DFT (r2SCAN) predicts that Y2C2F in C2/c, monoclinic has an energy of formation of -1.5 eV per atom. DFT (r2SCAN) predicts that ordered Sr0.5Ca0.5Pt in P-6m2, hexagonal has an energy of formation of -0.9 eV per atom. DFT (r2SCAN) gives AgScW2O8 in P1 an energy of formation of -2.4 eV per atom. r2SCAN+rVV10 predicts that Cs2AgScI6 in Fm-3m, cubic has an energy of formation of -1.4 eV per atom. DFT (r2SCAN) gives NaCaPS4 in P21/m, monoclinic an energy of formation of -1.2 eV per atom. DFT (r2SCAN) predicts that Sc2ZrZnC in P4/mmm, tetragonal has an energy of formation of -0.5 eV per atom. r2SCAN+U gives BiSnMoO6 in P42nm, tetragonal an energy of formation of -1.7 eV per atom. DFT (r2SCAN) gives BaMnCoAs2 in I-4m2, tetragonal an energy of formation of -0.8 eV per atom. DFT (r2SCAN) predicts that La5Si3O in I4/mcm has an energy of formation of -1.3 eV per atom. DFT (r2SCAN) predicts that MnGeO in Cm, monoclinic has an energy of formation of -1.0 eV per atom. r2SCAN+rVV10 predicts that La8P3OSe4 in R-3m, rhombohedral has an energy of formation of -2.2 eV per atom. r2SCAN+rVV10 predicts that Tl2CdBr8 in C2/m, monoclinic has an energy of formation of -0.7 eV per atom.